Computed values

rhombohedral GaPdO$_2$ (space group R$\bar{3}$m) by DFT-r2SCAN -> r2SCAN electron-phonon resistivity at 300 K in the lowest-resistivity direction 4.04 μΩ-cm, maximum-to-minimum directional resistivity ratio from the r²SCAN functional 19.43, electrical resistivity due to phonon scattering at 77 K, calculated with Ziman's formula and the r2SCAN functional 0.93 μΩ-cm, temperature coefficient of resistivity (TCR) due to electron-phonon scattering at 300 K, calculated with r2SCAN 0.394 % per K, Drude momentum relaxation time at T = 300 K calculated with r²SCAN 54.8 fs, plasma energy ħω_p (r2SCAN) 3.89 eV
rhombohedral Bi2Te3 (space group R-3m), temperature: 600, bands: hse06, carriers: holes, doping: 19 by r²SCAN's bands fitted to HSE06's (with spin-orbit coupling) -> band-gap energy of the bands employed, from HSE06 with spin-orbit coupling (SOC) 0.10 eV